First-principles data

Task: estimate the TASK result for a Si vacancy near the interface of SiO2 on Si(001) (model 3) (8.8 Å into the Si from interface 2, at a site bonded to 4 Si) (remark: one site in one model; shallow levels aren't counted; a nearby site is lower; a lower state of another sort isn't counted; the defect moves or rebonds away from this site; the carrier is trapped on other atoms nearby).
Answer: thermodynamically stable charge state with the Fermi level at the Si valence band maximum 0.00 e and q(EF = EC), Si -2 e